First-principles data

According to r2SCAN + dilute-defect thermodynamics, AuAl (P2_1/m, No. 11) (Al-rich by 0.2 at.%, β = 92°) (remark: this method missed its lab check on diffusion in compounds; a lower path may exist) has an effective activation energy at 300 °C of diffusion by the Au vacancy, formation plus migration (across (001)) of 1.65 eV, an effective activation energy at 300 °C of diffusion by the Al antisite-vacancy pair, formation plus migration (across (001)) of 1.51 eV, an effective activation energy at 300 °C of diffusion by the Au antisite-vacancy pair, formation plus migration (across (001)) of 4.10 eV, an effective activation energy at 300 °C of diffusion by the divacancy, formation plus migration (across (001)) of 2.24 eV and an effective activation energy at 300 °C of diffusion by the Al interstitial, formation plus migration (across (001)) of 2.29 eV.